First-principles data

Calculations on CoNiSi2 (P21/m) with r2SCAN+rVV10 yield a mean density of states in a window of roughly ±0.2 eV centred on E_F of 0.218 states/eV per atom, a spin polarisation in the vicinity of the Fermi level of -20.68 % and a maximum local spin moment of 0.581 Bohr magnetons.